DFT results

| Formula | System | Functional | Remark | Mean absolute ¹¹⁵In NQCC (C_Q) over all In nuclei [MHz] | ⟨abs(C_Q)⟩ of ¹¹⁵In over the 4 sites with 4 In–O bonds each [MHz] | ⟨abs(C_Q)⟩ of ¹¹⁵In over the 13 sites with 5 In–O bonds each [MHz] | ⟨abs(C_Q)⟩ of ¹¹⁵In over the 11 sites with 6 In–O bonds each [MHz] |
|---|---|---|---|---|---|---|---|
| amorphous multicomponent oxide with In, Ga and Zn cations in a mole ratio of 2:1:2 | 28 In atoms, non-defective cell, melt-quench realization 6 | HSE06 on r²SCAN geometries | such values missed their lab check, which had only other elements; a learned potential made the glass | 200 | 253 | 211 | 169 |